Calculated properties

Formula	Case	Functional	Result
W(110) with one top-layer W atom replaced by I	I relaxes off the site	rev-vdW-DF2	height of the iodine atom over the uppermost atoms of the pristine surface 1.74 Å; off-site relaxation distance of iodine 2.01 Å; nearest-neighbor I–W distance 2.84 Å; net Bader charge of I -0.39 e; largest shift in a host atom's position 0.09 Å
I replacing one Si atom in the outermost atomic layer of the Si-terminated (112) surface of tetragonal MoSi₂	I relaxes off the site	rev-vdW-DF2	height of the iodine atom over the uppermost atoms of the pristine surface 1.42 Å; off-site relaxation distance of iodine 1.82 Å; nearest-neighbor I–Mo distance 2.80 Å; net Bader charge of I -0.38 e; largest shift in a host atom's position 0.16 Å
I-substituted CoSi₂(110) (one Co replaced in the terminating Co/Si plane)	I relaxes off the site	rev-vdW-DF2	height of the iodine atom over the uppermost atoms of the pristine surface 1.85 Å; off-site relaxation distance of iodine 2.38 Å; nearest-neighbor I–Si distance 2.66 Å; net Bader charge of I -0.34 e; largest shift in a host atom's position 0.44 Å